Simulation summary

At the r²SCAN level, AgMg2InS4 (space group Cm) shows a mean atomic volume of 23.5 Å^3/atom.

According to r2SCAN+rVV10, the (21-1) surface of CdZn3Ga4Sb4Te4 (space group Cm) has a specific surface energy of 0.55 J/m2.

At the r²SCAN level, the (111) HfTh3O8 surface (space group #221) shows a specific surface energy of 0.83 J/m2.

At the HSE06 level, W4InMg2CuO16 (space group #13) shows a magnetic moment per atom of 0.00 Bohr magnetons per atom.

According to r2SCAN+rVV10, the (0001) SnCs2GeBr6 surface (space group #146) has a specific surface energy of 0.26 J/m2.

According to HSE06, GeSi7 (space group P-43m) has a calculated energy band gap of 0.95 eV.

At the r²SCAN level, the (0001) Sn5As6 surface (space group #156) shows a specific surface energy of 0.03 J/m2.

At the r²SCAN level, Cu3MnAs2 (space group #51) shows a formation enthalpy of -0.11 eV atom⁻¹.